α-cristobalite SiO2(101) with 4.9 single silanols per nm², reaction O-Zr(NMe2)3* + H2O → O-Zr(NMe2)2(OH)* + HNMe2 (co-reactant's ligand exchange; following O-H* + Zr(NMe2)4 → O-Zr(NMe2)3* + HNMe2; the grafted Zr is bonded to one O and one OH of the surface), 1.63 nm² cell / HSE06-D3(BJ)//r²SCAN+rVV10 (remark: not checked against measurements; the starting surface has a lower form) / reactant adsorption energy (negative if bound): -0.62 eV / reaction energy at the most stable site found, from separated reactants to separated products: -0.62 eV
a-Si₃N₄ with 4.3 NH₂/nm² and 4.3 NH/nm², reaction N-H* + APTES → N-Si(OEt)2(C3H8N)* + EtOH (APTES = (3-aminopropyl)triethoxysilane), simulation cell cross-section 1.16 nm² / optB88-vdW//r²SCAN+rVV10 (remark: r2SCAN+rVV10 missed its lab check on barriers; a higher saddle may lie on the way; its edge-sharing tetrahedra may be unusually reactive; one patch of a glass that a learned potential made; the slab has a lower form) / transition-state energy relative to the separated reactants: -0.05 eV
otherwise H-covered Ge(001)-2×1, with one P atom as the first atom's partner in its dimer, reaction Cl* + H* → HCl(g) (recombinative desorption) at neighbouring atoms of two dimers in one row (Ge-Cl and Ge-H), no H on P, 2.56 nm² cell / rev-vdW-DF2//r²SCAN+rVV10 (remark: r2SCAN+rVV10 missed its lab check on barriers; no saddle was found) / forward activation energy: 1.82 eV
CH₂* → CH* + H* on Co(0001) / rev-vdW-DF2 (remark: not checked against measurements) / reaction energy at infinite separation of the adsorbed species: -0.38 eV
free-standing β-Ga₂O₃ (010) slab (C2/m phase) with 10 cation layers, indexed with a = 12.2 Å, b = 3.0 Å, c = 5.8 Å, coverage of 10 H₂O per 69 Å² on each surface / r²SCAN+rVV10 (remark: not checked against measurements) / average net Bader charge of surface H₂O not coordinated to any cation: 0.00 e / mean metal–ligand bond length of surface H₂O species attached to 1 metal centre: 2.08 angstrom / average Bader charge of surface H₂O bonded to 1 cation: 0.01 e
HCOOH/Si(100)-(2×1) with OH and H on opposite ends of each dimer and every OH on the same side of the row, coverage 0.85 per nm², reacted: 1 of its O on 1 Si, its C on 1 Si, inserted into a surface bond, and in the surface 1 Si-Si bond opened / HSE06-D3//r²SCAN+rVV10 (remark: not checked against measurements; other products may be lower) / ΔE_ads, reactive, from the gas phase (exothermic < 0): -0.94 eV
elementary step CH₂CC* → CHCC* + H* at the Ni/Si-terminated (111) surface of NiSi / harmonic transition-state theory on r²SCAN+rVV10//rev-vdW-DF2 (remark: the same calculation in rev-vdW-DF2 missed its lab check on barriers) / log10 k_f(200 °C) in s⁻¹: 6.3 / log10 k_f(300 °C) in s⁻¹: 7.5 / log10 k_f(400 °C) in s⁻¹: 8.4 / log10(k_rev/s⁻¹) at 300 °C, per site at unit coverages: 2.7
4H-SiC (space group P6₃mc), Cu-on-Si substitution, 4H polytype, charge 0, spin 3/2, on the hexagonal site of Si, about C3v symmetry, nucleus: C with 4 Si at 1.88 to 1.89 Å, 4.75 Å from the atom with the most spin, mean of 3 alike / r²SCAN on HSE06 geometries / spin density integrated over the atom's Voronoi cell: 0.035 electrons